Formula, Symmetry, Case, Method, Remark, Result, experiment
orthorhombic ZnCu2GeS4, -, "Fe-for-Cu substitution, 1-in-8 replacement", DFT-HSE06, -, calculated widest gap near the Fermi level 0.999 eV; calculated gap between filled and empty levels 0.999 eV; net spin moment of the cell 3 μB; largest spin moment on one atom 2.781 μB, "undoped ZnCu2GeS4 (orthorhombic, Pmn21): band gap = 2.1 eV"
PtRu4Sc5, P4/mmm, -, DFT (LDA), doubtful: it includes the strain energy of another functional's geometry, formation energy -0.72 eV/atom, -
Fe2VNb, P4/mmm, "(110)-oriented surface, 5.9 Å thick film", DFT-r2SCAN, doubtful, magnetic moment 0.47 μB/atom, -
VMg2O4, Fd-3m, "Li-for-vanadium substitution, 1-in-4 replacement", DFT-HSE06, -, net spin moment of the cell 0.000 μB; largest spin moment on one atom 0.000 μB, -
Ti4Zr2C5, R-3m, -, DFT (LDA), -, density of states within about 0.4 eV of the Fermi level 0.478 states/eV per atom, -
MgHf4In5, P4/mmm, -, PET-OMAD-S (machine-learned potential), without LO-TO splitting, highest zone-center phonon 219 cm-1, -
Al3RuZr3Ge2, P31m, "Si-for-Ge substitution, 1-in-6 replacement", DFT-HSE06, -, density of states within about 0.4 eV of the Fermi level 0.387 states/eV per atom, -
RuFe2Al3, P4/mmm, "(110) surface, 4.1 Å film", DFT-PBEsol, -, mean distance to the nearest neighbour 2.496 Å; distance between the film's outermost nuclei 2.820 Å; shortest distance between two atoms 2.486 Å, -
NiBaGe, Pnma, -, MS-PBEl, -, density of states within about 0.4 eV of the Fermi level 0.583 states/eV per atom, -
MnRuNiAl, F-43m, -, PBEsol+DMFT, -, largest lasting moment of a d shell in the paramagnet 3.395 μB; largest instantaneous moment of a d shell 3.594 μB, -
CuNi3Co6, Amm2, "(110)-oriented surface, 7.6 Å thick film", DFT-r2SCAN, -, surface energy 2.58 J/m2, -
Ga3Zn6Sr2, -, "slab cut parallel to the (10-10) plane, slab thickness of about 13 Å, indexed in the ordered cell, Ga atoms nearest the surface replaced with In", DFT-r2SCAN, -, density of states within about 0.2 eV of the Fermi level 0.359 states/eV per atom, -
In3Zr2Sc, Cmmm, "Ti-for-Sc substitution, 1-in-6 replacement", DFT-r2SCAN, doubtful, net spin moment of the cell 4.596 μB, -
NbYN2O, Pmc2_1, -, DFT-HSE06, -, volume 12.9 Å³/atom, -
CsCl-type CdLu, -, "(110)-oriented surface, 15.3 Å thick film", r2SCAN+SOC, -, surface energy 1.19 J/m2, -
Al2Ru, Fddd, "Fe-for-Al substitution, 1-in-32 replacement", DFT-r2SCAN, -, net spin moment of the cell 4.926 μB; largest spin moment on one atom 3.390 μB, -